scalar-relativistic PBE0 predicts that a two-atom system of uncharged Be and Ti in free space (most stable electronic state found, E = 0 for the dissociated atoms) (remark: not checked against measurements) has an interatomic potential at 1.3 Å of 5.700 eV, an interatomic potential at 1.4 Å of 4.181 eV, an interatomic potential at 1.5 Å of 3.103 eV, an interatomic potential at 1.6 Å of 2.032 eV, an interatomic potential at 1.8 Å of 0.588 eV and an interatomic potential at 2 Å of -0.109 eV.
PBEsol on r2SCAN geometries predicts that B substituted at the W position in non-crystalline WN (sample mean, one value per site) (remark: not checked against measurements; a learned potential made the glass; some hops differ from the host atom's; only 2 sites gave a value; sites were chosen for an easy hop of the host's atom) has a vacancy-hop activation energy relative to W self-diffusion (migration barrier difference minus binding energy) of -0.24 eV.
hybrid DFT (HSE06) predicts that a vacancy of Ga next to interstitial H in wurtzite GaN [P63mc] (charge +1, spin 3/2, about Cs symmetry, nucleus: N with 3 Ga at 1.94 to 1.95 Å, with the most spin, mean of 3 alike) (remark: a state with opposed spins is lower; the ground state is unsure) has a l = 1 component of the spin population in the atom's PAW sphere of 0.543 electrons.
optB88-vdW//rev-vdW-DF2 gives HF* dissociation to F* and H* on the N/Ti-terminated TiN(100) surface (remark: the same calculation in rev-vdW-DF2 missed its lab check; no saddle, as the path falls straight to the products; a reactant or product has no intact minimum) a barrier along the proposed path, relative to the gas-phase reactant of -0.59 eV.
transition-state theory on HSE06-D3(BJ)//r2SCAN+rVV10 with a CCSD(T) cluster correction gives the etch step (*O)3SiF + COF2(g) → (*O)2SiF2 + *OCOF (COF2 breaking the Si-O back bond) on amorphous SiO2 with a surface OH concentration of 4.1 × 10¹⁴ cm⁻² (1.45 nm² slab cell, reaction at the Si with starting bonds of 1.58 Å to F and 1.60, 1.61 and 1.63 Å to O, of which the 1.63 Å one is cleaved) (remark: r2SCAN+rVV10 missed its lab check on barriers; one patch of a glass that a learned potential made; one site of one small amorphous model; the reference surface relaxed to a lower form; the surface is metastable, as it has a lower form) a log₁₀[r(1 Torr, 25 °C)/s⁻¹] for reaction from the gas phase (r per free site) of -29.7, a log₁₀[r(1 Torr, 250 °C)/s⁻¹] for reaction from the gas phase (r per free site) of -16.7, a log₁₀[r(1 Torr, 600 °C)/s⁻¹] for reaction from the gas phase (r per free site) of -9.6, a log10 k (k in s⁻¹, reaction from the adsorbed state, 25 °C) of -25.3, a log10 k (k in s⁻¹, reaction from the adsorbed state, 250 °C) of -9.8 and a log10 k (k in s⁻¹, reaction from the adsorbed state, 600 °C) of -1.5.
RPBE on r2SCAN geometries predicts that copper interstitial in amorphous Ni60Nb40 (initially placed in the largest voids and relaxed, averaged over sites) (remark: not checked against measurements; a learned potential made the glass) has a solution energy referenced to bulk Cu of 0.61 eV.
hybrid DFT (HSE06) predicts that the point defect Cu_i in monoclinic hafnium dioxide [P21/c] (charge +2, spin 1/2, about Ci symmetry, nucleus: O with 1 Cu at 1.90 Å and 3 Hf at 2.14 to 2.20 Å, 1.9 Å from the atom with the most spin, mean of 2 alike) has a smallest-magnitude principal value of the ¹⁷O hyperfine tensor of -15.8 MHz, an intermediate-magnitude principal value of the ¹⁷O hyperfine tensor of -15.9 MHz, a ¹⁷O principal hyperfine coupling constant (largest in magnitude) of -65.6 MHz and a core-polarization contribution to the ¹⁷O isotropic hyperfine coupling constant of 13.2 MHz.
r2SCAN+rVV10 predicts that a free-standing (101) slab of polar orthorhombic (Pca21) Hf0.5Zr0.5O2 with 8 cation layers (c as the polar axis, Hf and Zr alternating plane by plane, 1 O removed from each face of the 37 Å² slab cell with 2 F added for each one) (remark: the same calculation in HSE06 missed its lab check; it may have no barrier to the lower form; only metastable; the k-mesh can miss a band edge) has an ionization energy from the bulk VBM at the positive polar surface of 7.50 eV and an IE from the bulk valence band edge (P⁻ face) of 9.36 eV.
r2SCAN+rVV10 gives the band of the bend of CH bonded to two C (mixed with the bend of CH bonded to two C and Hf; the 7th highest in wavenumber of 7 such; 2 modes per cell) at the reacting site after the step O-H* + Hf(MeCp)2Me(OMe) → O-Hf(MeCp)2(OMe)* + CH4 on hydroxyl-covered (0001) face of alpha-Al2O3 with 15.3 bridged OH groups/nm² (in-plane cell area of 1.4 nm²) (remark: not checked against measurements; the product may have lower forms) an infrared intensity per cell for polarization perpendicular to the surface of 65 km/mol.
DFT-PBEsol gives wurtzite GaN with Zn on 8.33% of the cation sites and Zr on 8.33% of the cation sites ((0001) film at -2% biaxial strain, one quasi-random Ga40Zn4Zr4N48 cell, single domain) (remark: not checked against measurements) an elastic constant C11 of 334 GPa, an elastic constant C12 of 156 GPa, an elastic constant C13 of 113 GPa, an elastic constant C33 of 356 GPa and an elastic constant C44 of 73 GPa.
DFT (r2SCAN) predicts that Pd3YS4 [Pm-3n] (r²SCAN geometry) has a specific Sharvin conductance, (001) plane of 0.244 ×10¹⁵ S/m², a specific Sharvin conductance, (110) plane of 0.270 ×10¹⁵ S/m² and a specific Sharvin conductance, (111) plane of 0.286 ×10¹⁵ S/m².
DFT (r2SCAN) gives a Zn atom (neighbours O at 1.92, 1.98, 2.03 and 2.05 Å; nearest metal Zn at 2.85 Å; 4.3 Å from the defect) at an O vacancy (charge +1; the missing O was bonded to 2 Ga and 1 Zn; nearest metals Ga at 1.6 Å, Zn at 2.0 Å, Ga at 2.9 Å, Zn at 3.0 Å and Ga at 3.4 Å) in a-GaZnO (Ga:Zn = 1:5) (remark: a learned potential made the glass; this form is never the stable one in HSE06) a s-projected atomic spin population (PAW sphere) of 0.002 electrons, a p contribution to the atom's net spin in its projector augmented-wave (PAW) sphere of 0.002 electrons and a d spin density integrated over the atom's PAW sphere of 0.001 electrons.
B3LYP-D4/C-PCM with 12 explicit outer waters predicts that [ReO3(O2)]⁻(aq) (roughly trigonal bipyramidal, singlet, ligand bound by 2 O; ligand, in any protonation state: peroxide) has a ⟨r(Re–O_lig)⟩ of 1.966 angstrom, a mean Re=O distance of 1.727 angstrom, a total number of HBs donated to the outer solvating waters of 0.00 and a number of solute–outer water hydrogen bonds with the solute as acceptor of 4.
BEEF-vdW on rescaled rev-vdW-DF2 geometries gives a single Ge-for-Ru substitution in the terminating Al/Ru plane of RuAl(110) (remark: the same calculation in rev-vdW-DF2 missed its lab check on pure metals) a Ge-for-Ru substitution energy vs. solid germanium and ruthenium of -0.64 eV and an E_seg (vs. equivalent site 4.2 Å deep, negative when this site is preferred) of -1.74 eV.
B2GP-PLYP-D3(BJ)//ωB97X-D3(BJ) gives gaseous FeBr(CO)4 (name: bromotetracarbonyliron) (remark: not checked against measurements; a ground state's spin is unsure) an adiabatic ionization energy of 8.89 eV.
DFT (r2SCAN) predicts that an O atom (bonded to 1 In, 1 Ga and 1 Zn at 1.85 to 2.03 Å) in amorphous oxide with a metal composition of In:Ga:Zn = 2:1:1 (pristine, quenched model 1) (remark: such values missed their lab check; a learned potential made the glass) has a C_Q (e²qQ/h) of ¹⁷O of 5.41 MHz and a quadrupolar asymmetry parameter ηQ of 0.09.
r2SCAN-D4/SMD//B3LYP-D4 gives the breaking of the In-As bond in a cluster model of InAs, In(OH)2(H2O)-AsH2, on reaction with HF in the aqueous phase (3 added explicit waters, c(etchant) = 1 mol/L, via initial addition of the new group to the metal) (remark: this method missed its lab check; the change with temperature is unreliable; the metal has fewer neighbors than in many solids, so may react far more easily than its film; the metal may hold too few waters; ωB97M-V's barriers on metals are below measured ones) a log10 k (Eyring, per bond, k in s⁻¹, 80 °C, 1 M etchant) of 0.0.
HSE06 on r2SCAN geometries predicts that an O atom (bonded to 2 Ga and 1 Zn; 3.36 Å from the defect) at interstitial H (charge -1; as H on metal; nearest metals Ga at 1.7 Å, Ga at 2.0 Å, Zn at 2.9 Å, Ga at 2.9 Å and Ga at 3.4 Å) in amorphous InGaZnO4 of low density (5.53 g/cm³) (remark: such values missed their lab check; a learned potential made the glass; usually not the lowest form at this charge; includes a lasting rearrangement of the glass) has a C_Q (e²qQ/h) of ¹⁷O of 4.67 MHz.
optB88-vdW//rev-vdW-DF2 predicts that the reaction Sc(CH3)Cp2* → ScCp2* + CH3* on Al/Sc-terminated Al3Sc(111) (remark: the same calculation in rev-vdW-DF2 missed its lab check; the barrier may be far too high, as the path may not begin at the reactant's lowest pose; the saddle is mainly another motion than the bond's breaking) has a forward barrier Ea,fwd, referenced to the adsorbed reactant of 0.71 eV.
scalar-relativistic PBE0 gives a two-atom system of uncharged As and Sn in free space (lowest electronic state found, head-on collision, vs. center-of-mass energy) (remark: not checked against measurements) a minimum internuclear distance at a collision energy of 1000 eV of 0.655 angstrom and a minimum internuclear distance at a collision energy of 3000 eV of 0.4661 angstrom.
r2SCAN-D4/SMD//B3LYP-D4 with no outer waters predicts that the conversion of aqueous [Zn(H2O)6]²⁺ to [Zn(C3H6NO2)(H2O)4]⁺ with uptake of one C3H6NO2⁻ and loss of 2 H2O (ligand, in any protonation state: β-alaninate) (remark: the same calculation in ωB97M-V/SMD missed its lab check; the method's mean absolute error on like measurements is 8.8 log units) has a common logarithm of the equilibrium binding constant at 25 °C of 12.5.
r2SCAN + SOC + Boltzmann transport with a constant relaxation time gives CoTa2 [I4/mcm] (r²SCAN geometry) (remark: the same calculation in r2SCAN missed its lab check on Hall coefficients for a constant mean free path) an initial slope dρ_H/dB of the ordinary Hall resistivity for B ∥ a at 295 K (negative if electron-like) of 3.98 ×10⁻¹⁰ m³/C, an ordinary weak-field Hall coefficient at 295 K with the field along the c axis (negative for electron-like carriers) of -2.08 ×10⁻¹⁰ m³/C and a direction-averaged initial slope dρ_H/dB of the ordinary Hall resistivity at 295 K (negative if electron-like) of 1.96 ×10⁻¹⁰ m³/C.
r2SCAN + harmonic transition-state theory predicts that a regular Hf-O bond near the interface of amorphous HfO2 on amorphous In3GaZn2O8 (1.7 Å into the amorphous HfO2 from interface 2, total charge 0, reaction: Hf-O + H2 → Hf-H + H-O) (remark: one path at one site in one model; only H's modes are counted; no tunnelling; not checked against measurements) has a hydrogen-to-deuterium isotope effect on the forward reaction rate at 125 °C of 2.0, a hydrogen-to-deuterium isotope effect on the forward reaction rate at 400 °C of 1.9, a kinetic isotope effect on the reverse rate constant, kH/kD, at 125 °C of 2.9 and a kinetic isotope effect on the reverse rate constant, kH/kD, at 400 °C of 2.0.
LAK on r2SCAN geometries gives a Zn atom (bonded to 3 O and 1 H; to 4 O without the defect; 1.71 Å from the defect) at an O vacancy holding two H (charge 0; as two H on metals; the missing O was bonded to 1 In and 3 Zn; nearest metals Zn at 1.9 Å, Zn at 2.1 Å, Zn at 2.3 Å, In at 2.6 Å and Zn at 3.1 Å) in amorphous oxide with a metal composition of In:Ga:Zn = 1:1:4 (remark: such values missed their lab check; a learned potential made the glass) a ⁶⁷Zn NQCC (C_Q) of -11.2 MHz.